Calculated properties

free-standing β-Ga2O3 (010) slab (C2/m phase) with 10 cation layers, top and bottom surfaces each with 7 H2O added per 69 Å², Miller indices of the 12.2 × 3.0 × 5.8 Å cell | r2SCAN+rVV10 (remark: not checked against measurements) | energy relative to the bulk β (C2/m) phase and free H2O at 0 K: -109.5 meV per cation